Within PET-MAD-S 1.6 (machine-learned potential), Bi2InTe2Se2Cl [Cm] (remark: doubtful: the cell and its end members may not have kept one structure) is found to have an energy of mixing ΔE_mix (reference states: Bi2InSe4Cl and Bi2InTe4Cl, both in space group C2/m) of 20.40 meV per atom.